Computed values

We ran r²SCAN on interstitial H at the metastable form of the Σ5 (310)[001] symmetric tilt grain boundary in θ-CuAl2 (most stable site, one solute atom per 0.91 nm²) (remark: a lower structure may exist) and found that its shortest H-Al distance from the solute is 1.71 Å and its Voronoi volume of the H solute is 13.9 Å³.